DFT results

crystal, case, theory, Bader charge of the reacting Ru atom at the transition state [e], Bader charge of the reacting Ti atom at the transition state [e], Bader charge of the reacting Cl atom at the transition state [e]
pristine Ru(0001) surface, "reaction TiCl2* → TiCl* + Cl* (further dissociation; following TiCl4 → TiCl3* + Cl* and then TiCl3* → TiCl2* + Cl*; the grafted Ti is bonded to four Ru of the surface), A = 1.01 nm² per surface cell", r2SCAN+rVV10, -0.33, 1.37, -0.56